{"formula": "Rh₅Cu₃", "sg": "Cmmm", "xc": "MACE-MPA-0 (machine-learned potential)", "formation enthalpy [eV per atom]": 0.10}
{"formula": "Ba₄Pt", "sg": "Pm-3m", "case": "+1.5% biaxial strain in the (001) plane, other dimensions held", "xc": "r²SCAN+rVV10", "N(E) within ~0.2 eV of EF [states/eV per atom]": 0.750, "energy relative to the unstrained structure [meV atom⁻¹]": 3.101, "average in-plane stress (tensile positive) [GPa]": 0.624}
{"formula": "Rb₂GeBr₃Cl₂I", "sg": "Cm", "case": "Cm order with 50% unlike pairs", "xc": "HSE06", "calculated band-gap energy [eV]": 1.36}
{"formula": "WZn₆", "sg": "Fm-3m", "xc": "optB88-vdW", "N(E) within ~0.2 eV of EF [states/eV per atom]": 0.556, "polycrystalline shear modulus in the Voigt-Reuss-Hill approximation [GPa]": 62.33, "Young's modulus E in the Hill approximation [GPa]": 158.2, "elastic stiffness constant C11 [GPa]": 167.6, "elastic stiffness constant C12 [GPa]": 87.15, "elastic stiffness constant C44 [GPa]": 83.58}
{"formula": "VSn₂TaO₈", "sg": "Immm", "xc": "PBEsol", "polycrystalline longitudinal elastic wave velocity vl [km s⁻¹]": 6.749, "vt (polycrystal) [km s⁻¹]": 3.562, "ΘD (elastic) [K]": 524.0}
{"formula": "Pd₃Si₄", "sg": "C2/m", "case": "+1% biaxial strain in the (100) plane", "xc": "SOGGA11", "N(E) within ~0.2 eV of EF [states/eV per atom]": 0.347}
{"formula": "CuBSSe", "sg": "Cc", "xc": "PBEsol", "hole effective mass (harmonic mean over directions) [m_0]": 0.350}
{"formula": "FePt₆Ni", "sg": "P4/mmm", "xc": "PBEsol+DMFT", "largest local d moment surviving at long times in the paramagnet [μB]": 2.927, "maximum equal-time d-shell moment [μB]": 3.084}
{"formula": "BaWAs₃", "sg": "C2/m", "xc": "PBEsol", "atomic volume [Å3/atom]": 28.0}
{"formula": "Sn₂CdO₃", "sg": "P2₁/m", "xc": "r²SCAN+rVV10", "formation enthalpy [eV per atom]": -1.28}
{"formula": "Cr₂Ru", "sg": "Fd-3m", "xc": "PBEsol+SOC", "N(E) within ~0.2 eV of EF [states/eV per atom]": 0.786}
{"formula": "NaSrTiBiO6", "sg": "F-43m", "xc": "MACE-MPA-0 (machine-learned potential)", "atomic volume [Å3/atom]": 13.4}
{"formula": "In₃AlO₆", "sg": "Cmc2₁", "case": "on the lattice of Lu3AlO6", "xc": "MS0", "calculated direct band gap [eV]": 0.558}
{"formula": "HfZrGe₂O₈", "sg": "Cm", "xc": "SevenNet-0 (machine-learned potential)", "formation enthalpy [eV per atom]": -2.51}
{"formula": "Ba₂ZnMg", "sg": "Imm2", "case": "on the lattice of Ba2ZnAl", "xc": "LDA", "mean Fermi speed [10⁵ m/s]": 3.483}
{"formula": "NdCuSn₃", "sg": "I4mm", "xc": "WC", "remark": "not the ground state; doubtful", "N(E) within ~0.2 eV of EF [states/eV per atom]": 3.498, "DOS spin polarization near EF [%]": 90.85}